C₈H₇SbSe₂ [P2₁] by N12 (remark: doubtful: it includes the strain energy of another functional's geometry) → heat of formation 0.20 eV per atom